Simulation summary

In2GaAlSb4 [P3m1]; DFT (PBEsol); density: 5.316 g/cm3; avg. NN distance r<sub>NN</sub>: 2.718 angstrom; a: 4.465 angstrom; c: 14.72 angstrom; mean distance between the antimony site and the 4 closest atoms: 2.744 angstrom
Fe<sub>17</sub>Lu<sub>2</sub> [No. 166]; DFT (PBEsol); density: 9.319 g/cm3; avg. NN distance r<sub>NN</sub>: 2.405 angstrom; a: 8.144 angstrom; c: 12.09 angstrom; mean distance between the lutetium site and the 19 closest atoms: 3.005 angstrom; vs lab value: Fe17Lu2 (Th2Ni17 type, P63/mmc): density = 8.536 g/cm³ (X-ray density)